Simulation summary

compound, system, theory, remark, result
hydroxyl-covered α-Al₂O₃(0001) surface bearing 15.3 bridging OH groups nm⁻², "reaction O-H* + (O)2HfCl2* → (O)3HfCl* + HCl (later ligand exchange; following O-H* + HfCl4 → O-HfCl3* + HCl and then O-H* + O-HfCl3* → (O)2HfCl2* + HCl; the grafted Hf is bonded to two O and one OH of the surface), 1.37 nm² cell", transition-state theory on rev-vdW-DF2//r2SCAN+rVV10, r2SCAN+rVV10 missed its lab check on barriers; a lower path may exist; may be largely strain; the products lie above the transition state; the saddle may be that of another motion, log10 of the rate constant of crossing the barrier in s⁻¹ (100 °C) -9.4; log10 of the rate constant of crossing the barrier in s⁻¹ (200 °C) -4.4; log10 of the rate constant of crossing the barrier in s⁻¹ (300 °C) -1.1; log10 of the rate constant of crossing the barrier in s⁻¹ (400 °C) 1.2
monoclinic Ga₂O₃, "Zn-Zn pair (Zn_Ga–Zn_Ga), charge -1, spin 1/2, on the Ga site with 4 O at a mean 1.84 Å and the Ga site with 4 O at a mean 1.84 Å, about Cs symmetry, nucleus: Ga with 4 O at 1.83 to 1.87 Å, 3.55 Å from the atom with the most spin, mean of 2 alike", DD-PBE0 on HSE06 geometries, the isotropic part lacks core polarization, isotropic ⁶⁹Ga hyperfine coupling a -3.14 MHz; axial ⁶⁹Ga hyperfine coupling b (A∥ = a + 2b) 0.45 MHz
2H-AlN, "Si-S pair (Si_Al–S_N), charge +1, Cs symmetry, atom: the defect's Si, with 3 N and 1 S as neighbours", HSE06 at r2SCAN's lattice, -, "single-atom (Einstein) wavenumber (stiffest axis, with all other atoms held) 560 cm-1"
inward diffusion of N at the Si/Ti-terminated TiSi(210) surface, "axes b < c < a, the most weakly bound atom of an adsorbed layer of 5.1 N atoms/nm² (5 per cell), with the others left on the surface, from its most stable site up to 2.15 Å deep to that 2.15 to 4.3 Å deep", r2SCAN+rVV10 on rescaled rev-vdW-DF2 geometries, not checked against measurements, overall barrier (without zero-point energy) 1.77 eV
"SiO₂ (amorphous, F coverage 4.1 nm⁻²)", "etch step (*O)SiF3 + ClF3(g) → *OClF2 + SiF4(g) (ClF3 breaking the last Si-O back bond; once the site has reacted with 2 HF), at the Si that starts bonded to F at 1.56, F at 1.57, F at 1.57 and O at 1.60 Å, whose 1.60 Å bond breaks, 1.45 nm² cell", transition-state theory on HSE06-D3(BJ)//r2SCAN+rVV10, "r2SCAN+rVV10 missed its lab check on barriers; a lower path may exist; one patch of a glass that a learned potential made; one site of one small amorphous model; the surface is metastable, as it has a lower form", "log10 of the rate of crossing the barrier in s⁻¹ (from the gas at 1 Torr, per free site, 25 °C) -19.0; log10 of the rate of crossing the barrier in s⁻¹ (from the gas at 1 Torr, per free site, 250 °C) -11.1; log10 of the rate of crossing the barrier in s⁻¹ (from the gas at 1 Torr, per free site, 600 °C) -6.6; log10 of the rate constant of crossing the barrier in s⁻¹ (from the adsorbed state, 25 °C) -12.8; log10 of the rate constant of crossing the barrier in s⁻¹ (from the adsorbed state, 250 °C) -2.8; log10 of the rate constant of crossing the barrier in s⁻¹ (from the adsorbed state, 600 °C) 2.5"
fivefold-coordinated site on the α-AlF₃ (011̄2) surface, "ligand transfer F* + TiCl4 → Cl* + TiFCl3, which hands Cl to a top Al atom (originally bonded to 5 F; already with 1 Cl in place of as many F), 1.92 nm² cell", ωB97M-V//r2SCAN+rVV10, r2SCAN+rVV10 missed its lab check on barriers; a higher saddle may lie on the way; no saddle was found; other bonds change too; the barrier may be largely the molecule's release from another site; the ligand ends on another atom, "overall barrier (largest rise from any state to a later one, desorption included) 1.65 eV"
MeCpH adsorbed on Rh(100), MeCpH: 1-methylcyclopentadiene, detailed balance with unit sticking on rev-vdW-DF2, this method missed its lab check on binding energies, log10 of the desorption rate constant in s⁻¹ (200 °C) -9.7; log10 of the desorption rate constant in s⁻¹ (300 °C) -4.8; log10 of the desorption rate constant in s⁻¹ (400 °C) -1.4
a free-standing (101) film of 6 cation layers cut from anatase (I41/amd) TiO2, "2×1 cell, bare, doped with 2 La for Ti and 1 O vacancy per 39 Å² cell, dopants in the second cation layer", r2SCAN+rVV10, this method missed its lab check, segregation energy from the film's middle (negative if favorable) -0.075 eV per La
a-In-Ga-O (cation ratio In:Ga = 1:2), "O atom (bonded to 1 In and 2 Ga; 2.87 Å from the defect) at interstitial H (charge +1; as a hydroxyl; nearest metals Ga at 2.2 Å, Ga at 2.4 Å, Ga at 2.7 Å, Ga at 2.7 Å and Ga at 2.8 Å)", HSE06 on r2SCAN geometries, such values missed their lab check; a learned potential made the glass; includes a lasting rearrangement of the glass, quadrupole coupling C_Q of ¹⁷O 5.40 MHz
gas-phase dissociative electron attachment e⁻ + YCl2(NEt2) → YCl(NEt2)⁻ (rearranged) + Cl, -, r2SCAN-D4//ωB97X-D3(BJ), not checked against measurements, thermochemical threshold energy at 0 K 4.59 eV
polar orthorhombic (Pca21) ZrO2 with Gd on 12.5% of the cation sites and compensating vacancies on 3.12% of the O sites, "clamped to the polar phase's (001) plane at -2% biaxial strain, in its own lowest orientation, one quasi-random Zr28Gd4O62 cell", HSE06 on r2SCAN+rVV10 geometries, not checked against measurements; 4f levels left out, calculated band gap (counting any defect levels) 5.03 eV
aqueous [VOF₃(OH)]²⁻ ion, "trigonal bipyramidal, doublet", ωB97M-V/SMD//B3LYP-D4 with 12 explicit outer waters, -, total intrinsic atomic orbital charge on the outer waters -0.49 e